F-43m YNiSb(110) on Fm-3m NaI(110), fit 2 was studied in r2SCAN+rVV10 with HSE06 band edges, where its valence band lineup (YNiSb measured from NaI) equals 3.26 eV and its conduction band lineup (YNiSb measured from NaI) equals -0.808 eV.

Within r2SCAN+rVV10 with HSE06 band edges, a film of RbHoO₂(101̄4) [R3̄m] on CaF₂(111) [Fm3̄m] (remark: 4f levels left out) is found to have a valence band lineup (RbHoO₂ measured from CaF₂) of 3.84 eV and a conduction band lineup (RbHoO₂ measured from CaF₂) of -0.593 eV.

P4/nmm Ba2OTe(001) on F-43m CdSe(110) was studied in r2SCAN+rVV10 with HSE06 band edges, where its valence band lineup (Ba₂OTe measured from CdSe) equals 0.169 eV and its conduction band lineup (Ba₂OTe measured from CdSe) equals 1.19 eV.

a film of InP(110) [F4̄3m] on RuAs₂(010) [Pnnm] was studied in r2SCAN+rVV10 with HSE06 band edges, where its valence band lineup (InP measured from RuAs₂) equals -0.174 eV and its conduction band lineup (InP measured from RuAs₂) equals 0.210 eV.

a film of KAuO₂(010) [Pmmm] on BaTiO₃(110) [P4mm] was studied in r2SCAN+rVV10 with HSE06 band edges, where its valence band lineup (KAuO₂ measured from BaTiO₃) equals 1.43 eV and its conduction band lineup (KAuO₂ measured from BaTiO₃) equals 1.04 eV.

a film of Xe(100) [Fm3̄m] on SrS(100) [Fm3̄m] was studied in r2SCAN+rVV10 with HSE06 band edges, where its valence band lineup (Xe measured from SrS) equals -3.18 eV and its conduction band lineup (Xe measured from SrS) equals 0.374 eV.

Within r2SCAN+rVV10 with HSE06 band edges, a film of GeTe(112̄0) [R3m] on WSe₂(0001) [P6₃/mmc] is found to have a valence band lineup (GeTe measured from WSe₂) of 0.386 eV and a conduction band lineup (GeTe measured from WSe₂) of -0.325 eV.

a film of KCl(110) [Fm3̄m] on CuGaS₂(110) [I4̄2d] was studied in r2SCAN+rVV10 with HSE06 band edges, where its valence band lineup (KCl measured from CuGaS₂) equals -3.20 eV and its conduction band lineup (KCl measured from CuGaS₂) equals 1.21 eV.

a film of Sr₂TiO₄(001) [I4/mmm] on HfSe₃(001) [P2₁/m] was studied in r2SCAN+rVV10 with HSE06 band edges, where its valence band lineup (Sr₂TiO₄ measured from HfSe₃) equals 0.240 eV and its conduction band lineup (Sr₂TiO₄ measured from HfSe₃) equals 2.95 eV.

Within r2SCAN+rVV10 with HSE06 band edges, a film of CaS(100) [Fm3̄m] on Si(110) [Fd3̄m], coincidence cell 4 is found to have a valence band lineup (CaS measured from Si) of -2.06 eV and a conduction band lineup (CaS measured from Si) of 0.216 eV.

a film of MgRh₂O₄(110) [Fd3̄m] on GeO₂(110) [P4₂/mnm], coincidence cell 2 was studied in r2SCAN+rVV10 with HSE06 band edges, where its valence band lineup (MgRh₂O₄ measured from GeO₂) equals 1.31 eV and its conduction band lineup (MgRh₂O₄ measured from GeO₂) equals 0.682 eV.

a film of K₂SnCl₆(111) [Fm3̄m] on Ge(111) [Fd3̄m] was studied in r2SCAN+rVV10 with HSE06 band edges, where its valence band lineup (K₂SnCl₆ measured from Ge) equals -3.10 eV and its conduction band lineup (K₂SnCl₆ measured from Ge) equals -0.0793 eV.

a film of GaSb(110) [F4̄3m] on Bi₂O₂Se(103) [I4/mmm] was studied in r2SCAN+rVV10 with HSE06 band edges, where its valence band lineup (GaSb measured from Bi₂O₂Se) equals 1.53 eV and its conduction band lineup (GaSb measured from Bi₂O₂Se) equals 1.19 eV.

Within r2SCAN+rVV10 with HSE06 band edges, F-43m SiGe(110) on R-3m Ca2PI(10-11) is found to have a valence band lineup (SiGe measured from Ca₂PI) of 0.949 eV and a conduction band lineup (SiGe measured from Ca₂PI) of -0.367 eV.

a film of CdSe(101̄0) [P6₃mc] on Ag₂O₃(110) [Fdd2] was studied in r2SCAN+rVV10 with HSE06 band edges, where its valence band lineup (CdSe measured from Ag₂O₃) equals 0.879 eV and its conduction band lineup (CdSe measured from Ag₂O₃) equals 0.636 eV.

P42/mnm NiF2(100) on Fm-3m Mg2Si(110) was studied in r2SCAN+rVV10 with HSE06 band edges, where its valence band lineup (NiF₂ measured from Mg₂Si) equals -3.69 eV and its conduction band lineup (NiF₂ measured from Mg₂Si) equals 1.76 eV.

Experimentally, the interface of GaN with SrTiO3 has a valence band offset of 0.1 eV (GaN's edge is the higher, MBE film, XPS) and a conduction band offset of 0.2 eV (GaN's edge is the higher, MBE film, XPS). a film of GaN(110) [F4̄3m] on SrTiO₃(110) [Pm3̄m] was studied in r2SCAN+rVV10 with HSE06 band edges, where its valence band lineup (GaN measured from SrTiO₃) equals 1.37 eV and its conduction band lineup (GaN measured from SrTiO₃) equals 1.03 eV.

C2/m MgV2O6(001) on I-42d CuInSe2(110) was studied in r2SCAN+rVV10 with HSE06 band edges, where its valence band lineup (MgV₂O₆ measured from CuInSe₂) equals -2.49 eV and its conduction band lineup (MgV₂O₆ measured from CuInSe₂) equals 0.754 eV.

Within r2SCAN+rVV10 with HSE06 band edges, a film of RbHoO₂(0001) [R3̄m] on Ba₂SnO₄(001) [I4/mmm] (remark: 4f levels left out) is found to have a valence band lineup (RbHoO₂ measured from Ba₂SnO₄) of 2.71 eV and a conduction band lineup (RbHoO₂ measured from Ba₂SnO₄) of 3.35 eV.

Within r2SCAN+rVV10 with HSE06 band edges, a film of MoTe₂(0001) [P6₃/mmc] on ZnGa₂O₄(111) [Fd3̄m] is found to have a valence band lineup (MoTe₂ measured from ZnGa₂O₄) of 0.792 eV and a conduction band lineup (MoTe₂ measured from ZnGa₂O₄) of -2.42 eV.

I4/mmm K2HgO2(110) on P63/mmc GaS(0001) was studied in r2SCAN+rVV10 with HSE06 band edges, where its valence band lineup (K₂HgO₂ measured from GaS) equals 0.833 eV and its conduction band lineup (K₂HgO₂ measured from GaS) equals 1.84 eV.

Within r2SCAN+rVV10 with HSE06 band edges, R-3m BaGeF6(01-12) on P4mm BaTiO3(110) is found to have a valence band lineup (BaGeF₆ measured from BaTiO₃) of -3.87 eV and a conduction band lineup (BaGeF₆ measured from BaTiO₃) of 1.40 eV.

a film of RbCl(100) [Fm3̄m] on SrH₂(100) [Pnma] was studied in r2SCAN+rVV10 with HSE06 band edges, where its valence band lineup (RbCl measured from SrH₂) equals -2.76 eV and its conduction band lineup (RbCl measured from SrH₂) equals -0.679 eV.

a film of PbTiO₃(100) [P4mm] on MgAl₂O₄(100) [Fd3̄m] was studied in r2SCAN+rVV10 with HSE06 band edges, where its valence band lineup (PbTiO₃ measured from MgAl₂O₄) equals 1.89 eV and its conduction band lineup (PbTiO₃ measured from MgAl₂O₄) equals -2.52 eV.

Within r2SCAN+rVV10 with HSE06 band edges, a film of BeO₂H₂(001) [P2₁2₁2₁] on PbTe(110) [Fm3̄m], coincidence cell 3 is found to have a valence band lineup (BeO₂H₂ measured from PbTe) of -4.22 eV and a conduction band lineup (BeO₂H₂ measured from PbTe) of 2.99 eV.

a film of TiPtGe(110) [F4̄3m] on CdS(110) [F4̄3m] was studied in r2SCAN+rVV10 with HSE06 band edges, where its valence band lineup (TiPtGe measured from CdS) equals 1.77 eV and its conduction band lineup (TiPtGe measured from CdS) equals 1.16 eV.

Within r2SCAN+rVV10 with HSE06 band edges, I4/mmm SnF4(001) on P63/mmc MoS2(0001) is found to have a valence band lineup (SnF₄ measured from MoS₂) of -5.65 eV and a conduction band lineup (SnF₄ measured from MoS₂) of -1.55 eV.

Within r2SCAN+rVV10 with HSE06 band edges, a film of BN(0001) [P6₃/mmc] on P(010) [Cmce] is found to have a valence band lineup (BN measured from P) of -2.30 eV and a conduction band lineup (BN measured from P) of 2.82 eV.

F-43m SiC(110) on Ia-3 Ho2O3(110) was studied in r2SCAN+rVV10 with HSE06 band edges (remark: 4f levels left out), where its valence band lineup (SiC measured from Ho₂O₃) equals 1.88 eV and its conduction band lineup (SiC measured from Ho₂O₃) equals -1.44 eV.

Within r2SCAN+rVV10 with HSE06 band edges, a film of Cs₂PtCl₆(111) [Fm3̄m] on MoTe₂(0001) [P6₃/mmc] is found to have a valence band lineup (Cs₂PtCl₆ measured from MoTe₂) of -2.32 eV and a conduction band lineup (Cs₂PtCl₆ measured from MoTe₂) of -0.375 eV.

Within r2SCAN+rVV10 with HSE06 band edges, a film of Rb₂PtCl₆(100) [Fm3̄m] on TmN(100) [Fm3̄m], coincidence cell 2 (remark: 4f levels left out) is found to have a valence band lineup (Rb₂PtCl₆ measured from TmN) of -2.11 eV and a conduction band lineup (Rb₂PtCl₆ measured from TmN) of -0.0276 eV.

Within r2SCAN+rVV10 with HSE06 band edges, a film of BaCeO₃(010) [Pnma] on InGaSb₂(001) [P4̄m2] [zincblende (100)] is found to have a valence band lineup (BaCeO₃ measured from InGaSb₂) of -2.82 eV and a conduction band lineup (BaCeO₃ measured from InGaSb₂) of 0.965 eV.